bare GaN(10-10), surface Ga atom (bonded to 3 N, and to Cl of the adsorbate; 0.1 Å below the adsorbate-free surface's top heavy atom) beside intact adsorbed SiMe3Cl, coverage 1.01 per nm² | HSE06 ΔSCF on r²SCAN+rVV10 geometries (remark: its lab check passed, but had no case like this; at best metastable, as a reacted form is lower) | Ga 2p3/2 core-level shift with respect to the substrate line: 0.63 eV
bare β-Ga2O3 (010) surface, surface Ga atom (bonded to 3 O, and to O of the adsorbate; 0.1 Å below the adsorbate-free surface's top heavy atom) beside intact adsorbed EtOH, adsorbed at an areal density of 0.73/nm² | HSE06 ΔSCF on r²SCAN+rVV10 geometries (remark: its lab check passed, but had no case like this; the surface is metastable, as it has a lower form) | Ga 2p3/2 core-level shift with respect to the substrate line: -0.18 eV